Simulation summary

Q: What does r²SCAN give for CaZn5Se2Te4 in P3m1?
A: The effective mass of electrons is 0.15 m_0.

Q: What does r²SCAN give for Pb2ZrTiO6 in P4/mmm (remark: doubtful)?
A: The effective mass of electrons is 0.82 m_0.

Q: What does r²SCAN give for Na2LaYSe4 in P2/m (remark: doubtful)?
A: The effective mass of electrons is 0.55 m_0.

Q: What does HSE06 give for tetragonal LaBi2O4Cl in P4/mmm, tetragonal (-0.5% biaxial strain in the (001) plane)?
A: The effective mass of electrons is 0.29 m_0.